PBEsol predicts that Cl substituting for N (next to 6 Ti) in HfTi2N3 (P-3m1) (1 in 12) has an energy of substitution of 3.37 eV.

PBE+D3(BJ) predicts that Sn substituting for Mg in Li2Mg (Cmcm) (1 in 12) (remark: doubtful: it includes the strain energy of another functional's geometry) has an energy of substitution of -1.65 eV.

r2SCAN gives Si substituting for Ga in FeGa (Pm-3m) (1 in 16) an energy of substitution of -0.32 eV.

PBEsol predicts that Cd substituting for In (site 4 of 4) in ordered In0.8Ga0.2As (Cm) (1 in every 12 substituted) (remark: doubtful) has an energy of substitution of 0.73 eV.